DFT results

- CsRb2NaF4 (Imm2): SG4 conduction-band effective mass 0.50 m₀
- ScAs$_3$S$_6$ (#160): r2SCAN+D3(BJ) conduction-band effective mass 0.25 m₀
- ordered Mg$_{0.5}$Zn$_{0.5}$Se (#160): LDA conduction-band effective mass 0.12 m₀
- LiAuO$_2$ (#63): r²SCAN conduction-band effective mass 0.88 m₀